When ZnTcO3F3 (P21) is calculated with r2SCAN+rVV10, the crystal density is 4.52 g/cc, the energy above the convex hull of competing phases is 13 meV atom⁻¹ and the cohesive energy (E_coh) is 4.42 eV per atom.
When tetragonal Ra3Ge4Se (I4/mcm) is calculated with r2SCAN, the crystal density is 6.37 g/cc, the energy above the convex hull of competing phases is -18 meV atom⁻¹ and the cohesive energy (E_coh) is 3.79 eV per atom.
When tetragonal ZnPdSe2 (P42/mmc) is calculated with r2SCAN, the crystal density is 6.10 g/cc, the energy above the convex hull of competing phases is 80 meV atom⁻¹ and the cohesive energy (E_coh) is 3.20 eV per atom.
When MgZnO2 (R-3m) is calculated with r2SCAN, the crystal density is 5.32 g/cc, the energy above the convex hull of competing phases is 49 meV atom⁻¹ and the cohesive energy (E_coh) is 4.46 eV per atom.
When cubic MnCoRuSn (F-43m) is calculated with r2SCAN, the crystal density is 9.55 g/cc, the energy above the convex hull of competing phases is 39 meV atom⁻¹, the cohesive energy (E_coh) is 4.52 eV per atom and the D(EF) is 0.31 per eV per atom.
When tetragonal ZnBeSiO4 (I-4) is calculated with r2SCAN, the crystal density is 3.89 g/cc, the energy above the convex hull of competing phases is 31 meV atom⁻¹ and the cohesive energy (E_coh) is 5.65 eV per atom.
We ran r2SCAN on LaAu2HgCd8 (I41/amd) and found that its crystal density is 10.35 g/cc, its energy above the convex hull of competing phases is 35 meV atom⁻¹, its cohesive energy (E_coh) is 1.90 eV per atom and its D(EF) is 0.28 per eV per atom.
When Hf2Tl3BBi2 (P-3m1) is calculated with r2SCAN+rVV10, the crystal density is 11.48 g/cc, the energy above the convex hull of competing phases is 45 meV atom⁻¹, the cohesive energy (E_coh) is 4.25 eV per atom and the D(EF) is 0.50 per eV per atom.
When tetragonal Hf3TaNi4GaSn3 (P-42m) is calculated with r2SCAN, the crystal density is 10.65 g/cc, the energy above the convex hull of competing phases is 43 meV atom⁻¹ and the cohesive energy (E_coh) is 5.42 eV per atom.
When Fe3Rh2Ga (Immm) is calculated with r2SCAN, the crystal density is 9.51 g/cc, the energy above the convex hull of competing phases is 16 meV atom⁻¹, the cohesive energy (E_coh) is 4.97 eV per atom and the D(EF) is 0.36 per eV per atom.
When monoclinic AsP6 (P2) is calculated with vdW-DF3-opt2, the crystal density is 2.55 g/cc.
When cubic BiNi2O4 (Fd-3m) is calculated with r2SCAN, the crystal density is 7.76 g/cc, the energy above the convex hull of competing phases is 87 meV atom⁻¹, the cohesive energy (E_coh) is 4.38 eV per atom and the D(EF) is 0.31 per eV per atom.
When monoclinic Ta6V8Ge3C10As3 (Pm) is calculated with r2SCAN, the crystal density is 9.38 g/cc, the energy above the convex hull of competing phases is 70 meV atom⁻¹, the cohesive energy (E_coh) is 6.59 eV per atom and the D(EF) is 0.45 per eV per atom.
When rhombohedral Mn2ScTaO6 (R3) is calculated with r2SCAN+U, the crystal density is 6.10 g/cc and the energy above the convex hull of competing phases is 2 meV atom⁻¹.
We ran r2SCANh on SrZn13S14 (P3) and found that its crystal density is 4.01 g/cc and its energy above the convex hull of competing phases is 47 meV atom⁻¹.
We ran r2SCAN on monoclinic GaMoO4 (C2/m) and found that its crystal density is 5.11 g/cc and its cohesive energy (E_coh) is 5.32 eV per atom.
When BaCuSF (P4/nmm) is calculated with r2SCAN, the crystal density is 5.51 g/cc, the energy above the convex hull of competing phases is -7 meV atom⁻¹ and the cohesive energy (E_coh) is 4.72 eV per atom.
We ran r2SCAN+rVV10 on AgCuGaAlS4 (P2221) and found that its crystal density is 4.18 g/cc, its energy above the convex hull of competing phases is 27 meV atom⁻¹ and its cohesive energy (E_coh) is 4.08 eV per atom.
When orthorhombic Ca9Bi2Te6 (Cmc21) is calculated with r2SCAN+rVV10, the crystal density is 4.54 g/cc, the energy above the convex hull of competing phases is 45 meV atom⁻¹ and the cohesive energy (E_coh) is 3.99 eV per atom.
Experimentally, Re2O7 (P212121) has a density of 6.1 g/cm³ (298 K). Experimentally, Re2O7 (rhombic, P212121) has a cohesive energy of 5.2299 eV per atom (0 K). We ran r2SCAN on triclinic Re2O7 (P-1) and found that its crystal density is 5.95 g/cc and its cohesive energy (E_coh) is 5.49 eV per atom.
We ran r2SCAN+U on orthorhombic Ba2CuO3 (Immm) and found that its crystal density is 6.27 g/cc and its energy above the convex hull of competing phases is -24 meV atom⁻¹.
When cubic Sr3SbBr3 (I4132) is calculated with r2SCAN+rVV10, the crystal density is 3.95 g/cc, the energy above the convex hull of competing phases is 30 meV atom⁻¹ and the cohesive energy (E_coh) is 3.87 eV per atom.
When LaAlTeO6 (P-31c) is calculated with r2SCAN+rVV10, the crystal density is 5.59 g/cc, the energy above the convex hull of competing phases is -18 meV atom⁻¹ and the cohesive energy (E_coh) is 5.71 eV per atom.
When orthorhombic CaSiN2 is calculated with r2SCAN, the crystal density is 3.33 g/cc, the energy above the convex hull of competing phases is 17 meV atom⁻¹ and the cohesive energy (E_coh) is 5.51 eV per atom.